Computed values

Me3Si-N(CH3)2 on the bare TaC(100) surface, molecular adsorbate, areal density 0.78 nm⁻²
functional: r²SCAN+rVV10
remark: this method missed its lab check
adsorption energy E_ads (negative = exothermic): -1.32 eV

wurtzite gallium(III) nitride, Mn–F defect pair (Mn_{Ga}–Fᵢ), charge +2, spin 1/2, about Cs symmetry, nucleus: Mn with 4 N at 1.56 to 1.90 Å, part of the defect and with the most spin
functional: HSE06 hybrid DFT
remark: transition-metal guests' couplings missed their lab check; may be spin-contaminated; the orbital term is left out, and may be large
lowest-magnitude ⁵⁵Mn principal HFCC Aii: 5.09 MHz
manganese-55 hyperfine tensor eigenvalue with the second-largest absolute value: 86.9 MHz
largest-magnitude principal value of the ⁵⁵Mn hyperfine tensor: -233 MHz
contact hyperfine coupling of manganese-55 arising from core spin polarization: -413 MHz

HfN (Fm-3m), Os migration by the vacancy mechanism, on N's site, paired with a vacancy of N, rich limits set by the pure elements or spontaneous vacancies, ignoring other compounds
functional: r2SCAN meta-GGA
remark: this method missed its lab check; diffusion in real samples may be far faster
Hf-rich activation energy for diffusion via equilibrium vacancies: 3.12 eV
N-rich activation energy for diffusion via equilibrium vacancies: 4.00 eV

zinc-blende InP (F-43m), Mn on In's site, net spin 4 μB at charge 0 and 5 μB at charge -1
functional: HSE06 hybrid DFT
remark: depends on the cell's size
configuration coordinate displacement ΔQ for the 0/-1 transition: 1.20 amu^½ Å
maximum atomic displacement between charge states 0 and -1: 0.04 angstrom

protonolysis reaction Ga(CH₃)₃ + CH₃CH(CH₃)OH → Ga(CH₃CH(CH₃)O)(CH₃)₂ + CH₄ in the gas phase
functional: PBE0-D3(BJ)//ωB97X-D3(BJ)
remark: the same calculation in ωB97M-V missed its lab check on activation energies
singlet TS enthalpy relative to isolated reactants (T = 298 K): 22.3 kJ mol⁻¹

La atom dissolved interstitially in amorphous Al₃O₃N, ensemble mean over amorphous models, lowest-energy site in each
functional: PBEsol on r²SCAN geometries
remark: not checked against measurements; a learned potential made the glass
(3+/1+) CTL above the VBM: 2.20 eV

Sn dissolved interstitially in a-Si:H with 10% H, midgap Fermi level
functional: HSE06 on r²SCAN geometries
remark: not checked against measurements; a learned potential made the glass; no lower charge was tried
q of the most stable charge state: 0.00 e

single Co adatom on Bi-substituted Ta(110) (Bi in 1/4 of the top layer)
functional: r²SCAN+rVV10
remark: this method missed its lab check on metal adatoms; the adatom is metastable, as it's lower once it enters or rearranges the surface; probably depends on the cell's size; functionals disagree on its spin; the added element's arrangement is assumed
energy change on adsorbing an isolated atom on the surface (negative if bound): -4.095 eV

h-boron nitride (No. 194), B–N defect pair (B_{N}–N_{B}), at the measured lattice, charge 0, C1 but nearly Cs symmetry, local vibrational mode: the only one, shared by the defect's B and N
functional: DFT (PBEsol)
harmonic vibrational frequency (96-site supercell, single k-point): 1643 cm-1

a-InGaO (In:Ga = 1:2), O atom (bonded to 1 In and 2 Ga; 2.32 Å from the defect) at interstitial H (charge -1; as H on metal; nearest metals Ga at 1.6 Å, Ga at 1.8 Å, Ga at 2.9 Å, Ga at 3.1 Å and In at 3.2 Å)
functional: HSE06 on r²SCAN geometries
remark: such values missed their lab check; a learned potential made the glass; usually not the lowest form at this charge; includes a lasting rearrangement of the glass
¹⁷O quadrupolar coupling constant C_Q: 6.06 MHz

β-Si₃N₄(10-10) with NH₂ and NH coverages of 4.5 and 4.5 nm⁻², band of the Si-N stretch of NH2 bonded to Si (2 modes per cell) at the reacting site after the step N-H* + HfCl4 → N-HfCl3* + HCl, 1.3 nm² supercell
functional: r²SCAN+rVV10
remark: such values missed their lab check in r2SCAN+rVV10; the product may have lower forms
lowest harmonic normal-mode frequency within the band: 800 cm-1
ω_harm (highest mode of the band): 814 cm-1

wurtzite AlN (P63mc), Ni on Al's site, charge -2, spin 1/2, about Cs symmetry, nucleus: N with 3 Al at 1.81 to 1.83 Å and 1 Ni at 2.07 Å, 2.07 Å from the atom with the most spin, mean of 2 alike
functional: PBEsol on HSE06 geometries
remark: the sign means little, as η is near 1
¹⁴N quadrupole coupling constant e²qQ/h: 0.63 MHz

protonolysis reaction InF₃ + (CH₃)₃CNH₂ → In((CH₃)₃CNH)F₂ + HF in the gas phase
functional: PW6B95-D3(BJ)//ωB97X-D3(BJ)
H(products) − H(reactants) at 298 K: 15.6 kJ mol⁻¹

a-InGaO (In:Ga = 1:5), O atom (bonded to 1 In and 2 Ga; 2.39 Å from the defect) at interstitial H (charge -1; as a hydroxyl; nearest metals Ga at 2.6 Å, Ga at 2.6 Å, Ga at 2.7 Å, Ga at 2.8 Å and Ga at 3.0 Å)
functional: r2SCAN meta-GGA
remark: not checked against measurements; a learned potential made the glass; metals trap two of the electrons, and in HSE06 such forms are almost never as stable as charge +1; includes a lasting rearrangement of the glass; without the cell's charged background, about 0.2 eV higher per unit of positive charge; with the core hole its sign may differ
initial-state O 1s core-level binding energy shift relative to the O average in the defect-free film: -0.24 eV
defect-induced initial-state shift in the O 1s binding energy of the same atom: 0.11 eV

cubic iron (No. 229), (123)[-1-11] shear loading, all other σij = 0
functional: r2SCAN meta-GGA
remark: the same calculation in PBEsol missed its lab check; functionals differ widely for this metal
ideal shear strength (first maximum of the true stress): 4.63 GPa

SiH₃CH₃* ⟶ CH₃* + SiH₃* on Co/Si-terminated CoSi(100) with an acetylacetonate areal density of 2.6 per nm², 1.56 nm² cell, acac: acetylacetonate
functional: RPBE//rev-vdW-DF2
remark: no saddle, and the path may rise further; the reactant is unbound in this method, so this means little
energy of the highest point on the proposed path relative to the adsorbed reactant: 1.50 eV

MoCl₄/SiH₂I₂ thermal ALD process for MoSi₂ on Si-terminated hexagonal MoSi₂(10-11), doses: 10 Pa for 2 s then 100 Pa for 10 s, with 5 s purges
functional: a mean-field microkinetic model on optB88-vdW//rev-vdW-DF2 (worse than guessing on published processes)
remark: this model missed its lab check; some by-products' volatility is assumed; saturation is unsure, as dense layers rebuild the surface; self-limited growth, off the film's composition; the amount may depend on the film's assumed reach
net growth per cycle of molybdenum at a deposition temperature of 300 °C: 4.9 atoms/nm²
net growth per cycle of silicon at a deposition temperature of 300 °C: 2.6 atoms/nm²

restructured C54 TiSi₂(001) with 7.7 O nm⁻² adsorbed on the initially bare surface, surface unit cell of 1.57 nm²
functional: r²SCAN+rVV10
remark: a rebuilt layer, which a real surface needn't reach; from a provisional projection
⟨ICOHP⟩_O–Ti for added O bonded to 1 Si and 1 Ti: -4.58 eV
mean ICOBI(O–Ti) bond order, added O bonded to 1 Si and 1 Ti: 0.72
mean ICOHP(O–Si) for added O with 1 Si and 1 Ti neighbours: -9.76 eV
mean O-Si bond order ICOBI for added O bonded to 1 Si and 1 Ti: 0.86

non-crystalline In–Ga–Zn oxide with [In]:[Ga]:[Zn] = 2:3:1, O atom (bonded to 2 Ga and 1 Zn; 3.33 Å from the defect) at interstitial H (charge +1; as a hydroxyl; nearest metals Ga at 2.5 Å, Ga at 2.6 Å, Ga at 2.6 Å, Zn at 2.7 Å and In at 2.8 Å)
functional: r2SCAN meta-GGA
remark: not checked against measurements; a learned potential made the glass; without the cell's charged background, about 0.2 eV higher per unit of positive charge; with the core hole its sign may differ
initial-state O 1s core-level binding energy shift relative to the O average in the defect-free film: 0.33 eV
defect-induced initial-state shift in the O 1s binding energy of the same atom: 0.05 eV

adsorbate-free NiAl(110), ordered monolayer of the thiol C12H23F3S (R-SH → RS* + ½ H2, R = 12,12,12-trifluorododecyl), areal density 3.46 nm⁻², 2-molecule supercell
functional: r²SCAN+rVV10 on rev-vdW-DF2 geometries
remark: not checked against measurements
reaction energy per molecule relative to the uncoated surface and gas-phase molecules (negative = favorable): -2.26 eV
WF of the uncoated surface: 4.86 eV

gas-phase protolysis TaH3Cp2 + CH3SH → TaH3(CH3S)Cp + CpH
functional: transition-state theory with Eckart tunneling on PBE0-D3(BJ)//ωB97X-D3(BJ)
remark: the same calculation in ωB97M-V missed its lab check on rates; part of the path wasn't followed, so the barrier may be higher
base-10 logarithm of the limiting high-pressure rate constant k∞ in cm³ molecule⁻¹ s⁻¹ at 100 °C: -35.5
base-10 logarithm of the limiting high-pressure rate constant k∞ in cm³ molecule⁻¹ s⁻¹ at 200 °C: -31.0
base-10 logarithm of the limiting high-pressure rate constant k∞ in cm³ molecule⁻¹ s⁻¹ at 300 °C: -28.0
base-10 logarithm of the limiting high-pressure rate constant k∞ in cm³ molecule⁻¹ s⁻¹ at 400 °C: -25.9

tetragonal copper dialuminide (No. 140), off-center substitutional Cl on the Al site, modelled in a 96-site supercell of the θ phase
functional: r2SCAN meta-GGA
remark: not checked against measurements; the lone Cl has another site of nearly the same energy
formation-energy difference E_f(off-centre Cl on vacant Cu site) − E_f(this configuration), Al-rich limit: 1.08 eV
site preference energy favouring this site over interstitial Cl, under Al-rich conditions: 0.20 eV

ligand-exchange pathway from TiHBr₃ + SiH₄ to TiH₂Br₂ + SiH₃Br in the gas phase
functional: transition-state theory with Eckart tunneling on ωB97M-V//ωB97X-D3(BJ)
remark: not checked against measurements
base-10 logarithm of the limiting high-pressure rate constant k∞ in cm³ molecule⁻¹ s⁻¹ at 100 °C: -26.6
base-10 logarithm of the limiting high-pressure rate constant k∞ in cm³ molecule⁻¹ s⁻¹ at 200 °C: -23.7
base-10 logarithm of the limiting high-pressure rate constant k∞ in cm³ molecule⁻¹ s⁻¹ at 300 °C: -21.8
base-10 logarithm of the limiting high-pressure rate constant k∞ in cm³ molecule⁻¹ s⁻¹ at 400 °C: -20.5

transition state of the gas-phase ligand exchange Ti(N(CH3)2)2Cl2 + Si2H6 → TiH(N(CH3)2)2Cl + SiH3SiH2Cl, singlet pathway
functional: ωB97X-D3(BJ)
imaginary-mode wavenumber (magnitude): 143 cm-1
internuclear distance R(Ti–Si) of the additional bond between the two reactant fragments: 3.07 angstrom
bond order (Mayer) of the additional Ti···Si bonding interaction between the reactants: 0.20
net charge of the first reactant fragment from Hirshfeld population analysis: 0.12 e